a parallel bilayer of Bi2Te3 in AbCaB CaBcA stacking (sites labeled bottom to top, uppercase for anions and lowercase for cations) was studied in rev-vdW-DF2 (remark: not checked against measurements), where its VBM relative to the vacuum level above equals -5.210 eV and its conduction-band minimum (CBM) measured from the upper-surface vacuum level equals -4.629 eV. SiH2CH3 adsorbed on silicon-terminated PtSi(011) (lattice axes b < a < c) with a precoverage of 17.7 Pt per nm² (surface cell area 1.58 nm²) was studied in rev-vdW-DF2 (remark: an adsorbed state may be short-lived), where its d_min(Si–Pt), adsorbate Si to surface Pt equals 2.39 angstrom, its d_min(H–Pt), adsorbate H to surface Pt equals 1.79 angstrom, its intra-adsorbate C–H bond length equals 1.10 angstrom, its intra-adsorbate C–Si bond length equals 1.88 angstrom and its maximum Si–H bond distance in the adsorbate equals 1.72 angstrom.